When GaHfNbO6 (P21/c) is calculated with HSE06, the volume is 10.9 Å3/atom.
When TaW2GeSi5 (No. 129) is calculated with r2SCAN, the bulk modulus is 212 GPa.
We ran r2SCAN on BaMg3Ag2 (No. 191) and found that its shear modulus G is 18 GPa and its elastic modulus is 46 GPa.
When the (221) delta-NiIn surface (No. 221) (spin-restricted) is calculated with r2SCAN, the vacuum work function is 4.45 eV.